Calculated properties

1. MgTiN₂ (magnesium titanium nitride) [#166]: HSE unit-cell parameter a 2.998 angstrom, c-axis lattice parameter 14.90 angstrom, D_calc 4.303 g/cm³, ⟨dNN⟩ 2.100 angstrom, shortest Ti–neighbor distance in the first coordination shell 2.069 angstrom, longest Ti bond length in the first coordination shell 2.069 angstrom